{"compound": "Al₂Sr₂TlF₁₁", "space_group": "I4/mmm", "method": "r2SCAN", "E_hull [meV per atom]": 9, "cohesion energy [eV atom⁻¹]": 5.19, "density ρ [g cm⁻³]": 4.65, "energy of formation including the spin-orbit interaction [eV atom⁻¹]": -3.771}